Computed values

| compound | space group | case | method | remark | E$_{surf}$ [J/m^2] |
|---|---|---|---|---|---|
| Al$_{2}$NTi$_{6}$ | I4/mmm, tetragonal | (101) face | r²SCAN | - | 2.0 |
| V7Tc7Ni3Al4B14 | Amm2 | (111) surface, no spin | PBEsol | - | 2.6 |
| Al$_{2}$BeGeN$_{4}$ | Pc, monoclinic | (230) face | r²SCAN | may be polar | 2.2 |
| B3 beryllium monosulfide | - | (110) face | r2SCAN+rVV10 | - | 0.9 |
| CeBi3Ir4O14 | R-3m | (20-25) surface | r²SCAN | - | 1.2 |
| Cs$_{2}$F$_{5}$La | Cmcm, orthorhombic | (110) face | r²SCAN | - | 0.2 |
| CaY2O4 | I-42d | (211) surface | r²SCAN | - | 1.3 |
| tetragonal pentamolybdenum trisilicide | I4/mcm, tetragonal | (001) face | r²SCAN | - | 2.4 |